formula, symmetry, system, functional, remark, ΔE_sub [eV]
ordered WS0.5Se1.5, P3m1, "substitutional Bi on the S site, site fraction 1/4", PET-OMat-S+D3(BJ) (machine-learned potential), -, 2.5
FeTi, Pm-3m, "substitutional Pt on the Fe site, site fraction 1/16", r2SCAN, doubtful: it includes the strain energy of another functional's geometry, -1.0